First-principles data

* Co3H [P6_322]: r2SCAN largest atomic moment 1.72 μB, magnetisation 1.74 T, size of the spin polarisation at Fermi level 65 %, lead of parallel spins over the best other order 139 meV per magnetic atom
* RbFe2Br2F5 [I4/mmm]: r²SCAN+rVV10 largest atomic moment 3.83 μB, magnetisation 0.00 T, lead of parallel spins over the best other order -120.8 meV per magnetic atom
* Mn2Se2O7 [C2]: HSE06 largest atomic moment 3.25 μB, magnetisation 0.00 T, lead of parallel spins over the best other order -47 meV per magnetic atom
* V7S8 [P-3m1]: PBE largest atomic moment 1.39 μB, magnetisation 0.06 T, size of the spin polarisation at Fermi level 4 %
* CrGeO3 [P21/c]: r²SCAN+U largest atomic moment 3.14 μB, magnetisation 0.00 T, lead of parallel spins over the best other order -2.3 meV per magnetic atom
* LiFeSi2O6 [C2/c]: r2SCAN largest atomic moment 3.90 μB, magnetisation 0.00 T, lead of parallel spins over the best other order -11 meV per magnetic atom
* RbCrCl3 [Cc]: r²SCAN+U largest atomic moment 3.45 μB, magnetisation 0.00 T, lead of parallel spins over the best other order -14 meV per magnetic atom
* TiMn4Cu2Sn [I4/mmm]: r²SCAN+rVV10 largest atomic moment 3.62 μB, magnetisation 1.24 T, size of the spin polarisation at Fermi level 33 %